Computed values

GaLaH4F2 (I4/mmm) (in the LuGaH4F2 lattice) was studied in r2SCAN, where its hole effective mass (harmonic mean over directions) equals 0.469 m₀.
Within vdW-DF2, Pb5ZnSe6 (lead zinc selenide) (C2/m) (+3% axial strain in the [001] direction) is found to have a hole effective mass (harmonic mean over directions) of 0.345 m₀.
TiSeO (P3_1) was studied in PBEsol, where its hole effective mass (harmonic mean over directions) equals 1.345 m₀, its G_VRH equals 5.79 GPa, its Young's modulus (Voigt–Reuss–Hill average) equals 15.43 GPa, its C11 equals 23.72 GPa and its C12 equals 11.81 GPa.
ordered Mg0.4Cd0.6S (I-4m2) was studied in MS1, where its hole effective mass (harmonic mean over directions) equals 0.570 m₀.
Within LDA, double perovskite YNaCs2Br6 (+1.6% isotropic strain within the (001) plane) (remark: doubtful) is found to have a hole effective mass (harmonic mean over directions) of 1.197 m₀.
HfPt2Se6 (C2/m) was studied in r2SCAN, where its hole effective mass (harmonic mean over directions) equals 0.688 m₀.
Within PBEsol, Cu2ZnSnS4 (I-4) (at 4 GPa) (remark: doubtful: the gap is so narrow that the bands may be inverted) is found to have a hole effective mass (harmonic mean over directions) of 0.192 m₀.
Pb3Ti2SnO9 (lead titanium tin oxide) (Cm) (-1.5% axial strain in the [001] direction) was studied in AM05, where its hole effective mass (harmonic mean over directions) equals 0.631 m₀.
Within r2SCAN+D3(BJ), C3H5N9 (P-1) (external pressure of 4.5 GPa) (remark: doubtful) is found to have a hole effective mass (harmonic mean over directions) of 4.391 m₀.
Cu3Sc3SiSe8 (P-4) was studied in MGGAC (remark: doubtful), where its hole effective mass (harmonic mean over directions) equals 4.800 m₀.
Cs4CdZnGe2 (C2/m) (+3% biaxial strain in the (001) plane) was studied in PBEsol (remark: doubtful: the gap is so narrow that the bands may be inverted), where its hole effective mass (harmonic mean over directions) equals 0.503 m₀.
Within vdW-DF, N3Cl (chlorine azide) (Cmc2_1) (remark: doubtful) is found to have a hole effective mass (harmonic mean over directions) of 6.668 m₀.